Calculations on Al$_3$OsMn$_2$ (space group P4/mmm) with r²SCAN (remark: doubtful) yield an atomic volume of 13.7 Å³/atom.